Simulation summary

crystal; case; theory; mean length of the bonds involved in the stretch [Å]
hydroxylated (101) face of α-cristobalite SiO2 with 4.9 OH nm⁻² present as single silanols; "band of the Si-O stretch of O bonded to Si and Zn (mixed with the Zn-O stretch of O bonded to Si and Zn; one mode per cell) at the reacting site before the step Zn-O-H* + Hf(NMe2)4 → Zn-O-Hf(NMe2)3* + HNMe2 (earlier: ZnMe2 binds at O-H and loses Me as CH4, then H2O replaces the grafted group's Me with OH, releasing CH4), cell area 1.6 nm²"; rev-vdW-DF2; 1.600